First-principles data

formula & space group & case & method & remark & result \\
\hline
Ni2AuIn2 & P4/mbm & Zn substituting for In, 1 in 12 & HSE06 & - & substitution energy 0.40 eV \\
Ga4ZnMn5 & P4/mmm & (101) facet, 7.9 Å slab & HSE03 & doubtful: it includes the strain energy of another functional's geometry & surface energy γ 0.97 J m-2 \\
VWO4 & I41md & - & r2SCAN+D3(BJ)-ATM & - & density of states N(E) averaged over approximately EF ± 0.4 eV 0.352 states/eV per atom \\
chalcopyrite silver aluminum disulfide & - & Rh(Ag) center, 1 out of 10 & r2SCAN & - & a-axis length 5.705 angstrom; lattice parameter c 10.35 angstrom; average distance from the impurity site to the 4 nearest atoms 2.447 angstrom; relative change in volume per atom -0.838 % \\
In6N4PAs & P3m1 & neutral P(In) center (site 2 of 6), supercell size: 36 atoms & PBEsol & doubtful & total spin moment per cell 0.215 Bohr magnetons; largest atomic spin magnetic moment 0.021 Bohr magnetons \\
AlGa3Sr2 & P-6m2 & - & BEEF-vdW & - & density of states N(E) averaged over approximately EF ± 0.4 eV 0.452 states/eV per atom \\
NiPt & Pmc21 & Mn substituting for Ni (next to 6 Ni and 6 Pt), 1 in 12 & r2SCAN & - & density of states N(E) averaged over approximately EF ± 0.4 eV 0.961 states/eV per atom; spin polarisation of the electronic states near the Fermi level -45.62 %; total spin moment per cell 17.59 Bohr magnetons; largest atomic spin magnetic moment 3.874 Bohr magnetons \\
In3AuCo & P3m1 & - & BLYP & - & density of states N(E) averaged over approximately EF ± 0.4 eV 0.416 states/eV per atom \\
Sn2SSe3 & Pmn21 & ultrathin sheet, 1L & MGGAC & doubtful & electron affinity 5.07 eV \\
Mo4W2TaTi2 & C2/m & (001) facet, 13.4 Å slab & r2SCAN+rVV10+SOC & - & WF 4.68 eV \\
Pt2La3Si4 & C2/m & - & PET-OMat-S (machine-learned potential) & - & V/N 22.2 Å3/atom \\
HgCsFCl2 & P21/m & (010) facet, 9.0 Å slab & PBEsol & - & mean nearest-neighbour (NN) spacing 2.421 angstrom; slab thickness between the outermost nuclei 7.489 angstrom; shortest interatomic distance 2.053 angstrom \\
ZrVSe4 & P21 & (001) surface, 13.1 Å film & r2SCAN & - & net magnetic moment μ 0.17 μB/atom \\
Zn2Ir2B & P4/mbm & neutral v(Ir) center, supercell size: 40 atoms & r2SCAN & - & largest displacement magnitude among host-lattice atoms 0.205 angstrom \\
In2PSb & Cm & - & HSE06 & - & ΔHf -0.24 eV per atom \\
CdBeGe2As4 & I-4 & In(Cd) center, 1 out of 5 & PBEsol & - & substitution energy 0.22 eV \\